Simulation summary

DFT (r2SCAN) gives Sc-doped wurtzite GaN with Sc on 25% of cation sites ((0001) film, εxx = εyy = +1%, single SQS cell (Ga36Sc12N48)) (remark: the same calculation in r2SCAN+rVV10 missed its lab check) a basal-plane high-frequency permittivity ε∞,11, 3 ∥ c of 5.72 and an ε∞ (E ∥ c) of 5.84.

TASK predicts that interstitial H near the interface of nitrided SiO2 on 4H-SiC(11-20) (3.8 Å into the 4H-SiC from interface 2, bonded to 1 C + 1 Si at charge +1, bonded to 3 Si at charge -1) (remark: one site in one model; shallow levels aren't counted) has a stable charge state at the VBM of 4H-SiC of 1 e and a q(EF = EC), 4H-SiC of -1 e.

PBE0-D3(BJ) on r2SCAN+rVV10 geometries gives one Ne atom in a-SiO2 (normal density, bond-switching model) (at the migration bottleneck of one glass model, inside a ring with 7 Si and 7 O members, centred 2.39 Å from the nearest atom before gas insertion, tightest contact 2.49 Å from guest Ne to host O) (remark: the same calculation in r2SCAN+rVV10 missed its lab check on average over such films; the glass is a bond-switching model; the top is approximate, as no saddle converged) an ETS − E_gas for permeation (TS: highest point of the easiest path through the glass, gas: free-gas reference state) of 0.26 eV and an activation energy for diffusion, from the most stable site to the top of the easiest path through the glass of 0.32 eV.

scalar-relativistic r2SCAN gives the I + Tl system (two neutral atoms in free space) (lowest electronic state found, unrestricted calculation) a net number of unpaired spins at a separation of 0.4 Å of 4, a net number of unpaired spins at a separation of 0.45 Å of 4, a net number of unpaired spins at a separation of 0.5 Å of 2, a net number of unpaired spins at a separation of 0.6 Å of 4, a net number of unpaired spins at a separation of 0.7 Å of 2 and a net number of unpaired spins at a separation of 0.8 Å of 4.

r2SCAN+rVV10 predicts that HfO2 (polar orthorhombic Pca2₁) doped with Be on 3.12% of the cation sublattice and charge-balanced by vacancies on 1.56% of O sites (fully relaxed, one Hf31BeO63 SQS, uniform switching through the tetragonal P4_2/nmc structure) (remark: the tetragonal structure is distorted) has a mean anion–cation relative displacement of 0.542 angstrom and a path-averaged dynamical charge of the anion of -1.95 e.

hybrid DFT (HSE06) gives interstitial N in HfO2 (P42/nmc) (remark: this charge state isn't settled) a dNN(N–O) at q = +5 of 1.22 angstrom, a dNN(N–O) at q = +3 of 1.37 angstrom, a dNN(N–O) at q = +1 of 1.41 angstrom, a dNN(N–O) at q = -1 of 1.45 angstrom and a dNN(N–O) at q = -2 of 1.45 angstrom.

r2SCAN + Boltzmann transport with a constant mean free path predicts that NbIr3 (Pm-3m) (r2SCAN structure) (remark: this method missed its lab check; the bands' parts of the mean Hall coefficient nearly cancel, so unequal scattering could change even its sign) has a 1/(e·abs(mean RH)) at 295 K of 8.51 ×10²² cm⁻³ and a ratio of Hall mobility to mean free path (in nm) at 295 K of 0.580 cm2/V·s.

PBEsol on rescaled r2SCAN geometries (VASP) gives substitutional Re on the Ru site at the (111) intrinsic stacking fault in cubic ruthenium metal (Ru) (Fm-3m) (relative to the bulk site) (remark: not checked against measurements) a site energy at 1.1 Å from the fault center (hexagonal stacking) of -0.037 eV and a segregation energy in a cubic-stacked layer 3.2 Å from the fault centre of 0.003 eV.

ωB97M-V/SMD//B3LYP-D4 predicts that the second intermediate in the aqueous cleavage of the Y-O bond of Y(OH)2(H2O)-OSi(OH)3 (a cluster model of a silicate of Y) by H3PO4 (3 further explicit waters, etchant at 1 mol/L, a path on which the metal first binds the new group; at this point: with the bond whole and a new group other than water on the metal) has an Y(central)–O(leaving) Wiberg index of 0.29, an IAO atomic charge at the Y centre of 1.46 e and an IAO partial charge of the leaving oxygen atom of -0.85 e.

rev-vdW-DF2 gives CO on CsCl-type RuSi(110) with mixed Ru/Si termination (0.97 nm² of surface per periodic cell) (remark: not checked against measurements) a ΔE_ads per adsorbate (mean, 12.3 nm^-2, negative = exothermic) of -1.04 eV.

transition-state theory on rev-vdW-DF2//r2SCAN+rVV10 gives the etch step Cl2(g) → Cl (on a further Si) + Cl (on a further Si), with the surface's Ge-Si and Ge-Si parted (the first reaction of Cl2 near the Ge-Ge back bond of (*Ge)2(*SiH)GeH) on Si0.5Ge0.5(100)-(2×1) with its dimer atoms each bearing one H (simulation cell with a 1.22 nm² cross-section parallel to the surface) (remark: r2SCAN+rVV10 missed its lab check on barriers; a lower path may exist; another bond may react more easily; one random arrangement of the alloy; the path was followed in a higher electronic state) a log10 of the rate per vacant site in s⁻¹ for barrier crossing from the gas phase, 1 Torr and 250 °C of 4.5, a log10 of the rate per vacant site in s⁻¹ for barrier crossing from the gas phase, 1 Torr and 600 °C of 4.0, a lg(k/s⁻¹) at 25 °C, reactant already adsorbed of 10.3, a lg(k/s⁻¹) at 250 °C, reactant already adsorbed of 11.1 and a lg(k/s⁻¹) at 600 °C, reactant already adsorbed of 11.6.

r2SCAN+rVV10 gives tetragonal (P42/nmc) ZrO2 with Bi on 6.25% of the cation sites and compensating vacancies on 1.56% of the O sites (stress-free, one quasi-random Zr30Bi2O63 cell) a mean Bi charge state from Bader partitioning, positive for electron loss of 1.98 e, a mean Zr charge state from Bader partitioning, positive for electron loss of 2.69 e and a mean O charge state from Bader partitioning, positive for electron loss of -1.34 e.

DD-r2SCAN gives sulfur at a substitutional site in cubic carbon (C) (Fd-3m) (most stable configuration of each charge state) an Ω_rel at q = 0 of 8.4 Å^3, a biaxial strain coefficient of the defect formation energy ((001) plane, tensile positive), lowest value over all orientations, charge state 0 of -705 meV/%, a (dE_f/dε_∥)_max over orientations, (001) biaxial strain, tension positive, q = 0 of -303 meV/%, a strain derivative of the defect formation energy for uniaxial stress along [110] (tensile strain positive), charge state 0, minimum over defect orientations of -563 meV/% and a highest slope of formation energy vs. tensile strain among defect orientations, uniaxial stress along [110], charge 0 of -134 meV/%.

a collision-limit estimate on r2SCAN-D4//PBE0-D3(BJ) gives the gas-phase reaction [Al(OtBu)3]2 → 2 Al(OtBu)3 (remark: not checked against measurements) an upper bound on log10(k∞/s⁻¹) at 200 °C of -9.3, an upper bound on log10(k∞/s⁻¹) at 300 °C of -4.0 and an upper bound on log10(k∞/s⁻¹) at 400 °C of -0.4.

r2SCAN on r2SCAN+rVV10 geometries gives a C atom (in CH3; bonded to 3 H, and to Ga of the surface) of reacted SiMe3Cl (split into C2H6ClSi (on Ga and N) and CH3 (on Ga)) on clean (10-10) surface of GaN (θ = 1.01 nm⁻²) (remark: other products may be lower) a ground-state q_Bader(C) of -0.39 e, a q_Bader(C) with the core hole (hole charge included) of -1.23 e and an increase in the adsorbate's Bader electron population with the core hole (an overestimate of the charge transfer) of 0.38.

PBEsol on HSE06 geometries predicts that the sulfur–carbon complex (S_Si–C_Si) in diamond cubic silicon (charge +1, spin 1/2, about C3v symmetry, nucleus: Si with 1 C at 1.91 Å and 3 Si at 2.37 to 2.41 Å, 1.91 Å from the atom with the most spin, mean of 3 alike) (remark: sensitive to the k-mesh; rough, as it's sensitive to the k-mesh; the isotropic part lacks core polarization) has a ²⁹Si Fermi contact term of 6.56 MHz and a b(²⁹Si) (A∥ = a + 2b) of -0.49 MHz.

DFT (r2SCAN) predicts that defect complex of Al_Ga and F near the interface of amorphous Al2O3 on amorphous InGaZnO4 (6.3 angstroms inside the InGaZnO4 (amorphous) from interface 1) (remark: one site in one model; not checked against measurements) has a passivation reaction energy at the midgap Fermi level of amorphous InGaZnO4, chemical potential set by F2 molecules (negative if exothermic) of -1.52 eV and an E_reaction (passivation by HF, −1/2 H2) at EF = E_midgap of a-InGaZnO4, negative for exothermic of 1.30 eV.

rev-vdW-DF2//r2SCAN+rVV10 predicts that the reaction [C4H9O3P]H* + MoOCl4 → [C4H9O3P]MoOCl3* + HCl at a full inhibitor layer of butylphosphonic acid (bound by BuPO3H2 → PC4H10O3* + ½ H2; 5.9 per nm²) on bare Mo(110) (1.54 nm² cell) (remark: not checked against measurements; from a constrained structure, not a true saddle; its electronic state is in doubt; the adsorbed precursor is ionized, so this holds only at about one per cell) has a reaction barrier from the adsorbed state of 5.25 eV.

optB88-vdW//rev-vdW-DF2 gives the reaction CH3NCH* → CH3NC* + H* on Si-terminated C49-TiSi2(021) (axes a < c < b) (remark: the same calculation in rev-vdW-DF2 missed its lab check) an activation energy (Ea) relative to the adsorbed reactant state of 0.77 eV.

r2SCAN + harmonic transition-state theory gives oxygen vacancy (V_O) in the vicinity of the Al2O3/GaN(0001) interface (0.8 Å into the amorphous Al2O3 from interface 1, the Ga face, (0001), of GaN against Al2O3, total charge +2, reaction: H in the O vacancy + H on a nearby anion → the vacancy + H2) (remark: one path at one site in one model; only H's modes are counted; no tunnelling; not checked against measurements) a kf,H/kf,D at 125 °C of 4.2, a kf,H/kf,D at 400 °C of 2.5, a hydrogen/deuterium rate ratio of the back reaction at 125 °C of 2.5 and a hydrogen/deuterium rate ratio of the back reaction at 400 °C of 2.2.

DFT (r2SCAN) gives an O atom (bonded to 1 In, 1 Ga and 2 Zn; 2.65 Å from the defect) at an O vacancy (charge 0; the missing O was bonded to 2 In, 1 Ga and 1 Zn; nearest metals Ga at 2.0 Å, Zn at 2.5 Å, In at 2.6 Å, In at 2.9 Å and Zn at 3.3 Å) in InGaZnO4 (amorphous, low density, 4.75 g/cm³) (remark: such values missed their lab check; a learned potential made the glass) a ¹⁷O quadrupole coupling C_Q (eQV_zz/h) of -2.43 MHz and a quadrupolar asymmetry parameter ηQ of 0.85.

transition-state theory on rev-vdW-DF2//r2SCAN+rVV10 predicts that the reaction AlEt3 → AlEt2* + Et* (AlEt3 = triethylaluminium) on clean copper (111) surface (at a gas pressure of 10 Pa, in a 0.88 nm² simulation cell) (remark: this method missed its lab check on sticking probabilities; crowded by its periodic images) has a base-10 logarithm of the unimolecular rate constant from the adsorbed state in s⁻¹ at 250 °C of 11.0.

r2SCAN+rVV10//rev-vdW-DF2 gives the surface dissociation step CHNCC* + * → CCNC* + H* on Al/Co-terminated CoAl(110) (remark: the same calculation in rev-vdW-DF2 missed its lab check; the energy of spin polarization is rev-vdW-DF2's; the program warned about an electronic state; the slab's lower magnetic state isn't used) an activation energy (Ea) relative to the adsorbed reactant state of 0.56 eV.

rev-vdW-DF2 predicts that an adlayer of EtCp on Al-terminated RuAl(100) (1.61 nm² of surface per periodic cell) has a work function at an adsorbate density of 0.6 nm⁻² of 3.39 eV, a layer-averaged Bader charge of the adsorbates at a surface density of 0.6 nm⁻² of -0.82 e, a work function at an adsorbate density of 1.2 nm⁻² of 3.37 eV, a layer-averaged Bader charge of the adsorbates at a surface density of 1.2 nm⁻² of -0.82 e, a work function at an adsorbate density of 1.9 nm⁻² of 3.41 eV and a layer-averaged Bader charge of the adsorbates at a surface density of 1.9 nm⁻² of -0.81 e.

r2SCAN+SOC gives monoclinic Ru2La5 (C2/c) (structure optimized with r2SCAN, axes chosen so that a > c > b) a vF (Fermi-surface average) of 2.21 ×10⁵ m/s.

r2SCAN+rVV10 predicts that polar orthorhombic (Pca21) Hf0.5Zr0.5O2 with Y on 6.25% of the cation sites and Ta on 6.25% of the cation sites ((001) film, εxx = εyy = 0%, single SQS cell (Hf14Zr14Y2Ta2O64)) has a Ta effective coordination number of 6.6, a d_mean(Ta), bond length of 2.046 angstrom, an O effective coordination number of 3.4 and a d_mean(O), bond length of 2.135 angstrom.

DD-PBE0 on r2SCAN+rVV10 geometries predicts that a (100) superlattice of rutile TiO2 and SnO2 (3 and 1 cation planes in turn, stress-free, space group P2) (remark: not checked against measurements) has a computed band gap of 3.30 eV.

a mean-field microkinetic model on r2SCAN+rVV10//rev-vdW-DF2 (worse than guessing on published processes) predicts that [RhCl(PF3)2]2 + NH3 + H2 thermal ALD of Rh on an Rh(111) substrate, reactants dosed in the order listed (doses: 10 Pa for 2 s then 100 Pa for 10 s then 100 Pa for 10 s, with 5 s purges) (remark: this model missed its lab check; the slab's lower magnetic state isn't used) has a lower bound of the atomic layer deposition temperature window, scanned over 50–400 °C of 150 °C and a highest temperature of the ALD window, scanned from 50 to 400 °C of 400 °C.

hybrid DFT (HSE06) predicts that O-site vacancy in 1:1 In:Zn amorphous oxide (cation atomic ratio) (162-atom supercell, sample 3, EF at the CBM, referenced to ½O2) (remark: a learned potential made the glass; not checked against measurements) has a ΔEf(min) + ΔEm(long-range) for charge state +2 of 2.24 eV.

harmonic transition-state theory on rev-vdW-DF2 gives CH3C(O)CC(CH3)O(ads) → CH3C(C)O(ads) + CH3CO(ads) on Ir(111) (remark: this method missed its lab check on barriers) a log10 of the forward rate constant in s⁻¹ at 200 °C of 5.0, a log10 of the forward rate constant in s⁻¹ at 300 °C of 6.3, a log10 of the forward rate constant in s⁻¹ at 400 °C of 7.1 and a log10(k_rev/s⁻¹) at 300 °C, per site at unit coverages of 2.4.

DFT (LDA) gives HfO2 with molybdenum on 12.5% of its cation sites and charge-compensating vacancies on 6.25% of its cation sites, in the polar orthorhombic Pca2_1 phase (σ = 0, Hf26Mo4O64 SQS (one configuration), monodomain, direction 1 = longest axis, direction 3 = +P defined from the fluorite structure) (remark: not checked against measurements) a C11 of 275 GPa, a C22 of 314 GPa, a C33 of 330 GPa, a C23 of 102 GPa, a C13 of 82 GPa and a C12 of 101 GPa.

HSE06 on r2SCAN+rVV10 geometries gives Hf0.5Zr0.5O2 (polar orthorhombic Pca2₁) doped with Y on 6.25% of the cation sublattice and charge-balanced by vacancies on 1.56% of O sites ((001)-oriented film at -3% biaxial strain, single Hf15Zr15Y2O63 special quasirandom structure, lowest unconstrained polarization-switching path found for 32 formula units) a computed band gap (at the transition state) of 5.11 eV.